Calculated properties

| crystal | symmetry | functional | remark | energy of mixing from BaSrSnGe and BaSrPbGe in the Amm2 structure [meV/atom] |
|---|---|---|---|---|
| ordered Ba1.5Sr1.5Sn0.5Ge1.5Pb | C2 | TM | doubtful: it includes the strain energy of another functional's geometry | 0.541 |